DFT (PBE) predicts that TiVSn (P-3m1) has a largest atom-resolved magnetic moment of 1.67 Bohr magnetons, a volume magnetization μ0M of 0.00 T, an unsigned degree of spin polarisation at EF of 0.0 % and an E(lowest non-FM order) − E(FM) of -58 meV per magnetic atom.

DFT (r2SCAN) gives trigonal GdRh₃Pb₂ (No. 164) a largest atom-resolved magnetic moment of 7.04 Bohr magnetons, a volume magnetization μ0M of 0.00 T, an unsigned degree of spin polarisation at EF of 0.0 % and an E(lowest non-FM order) − E(FM) of -1 meV per magnetic atom.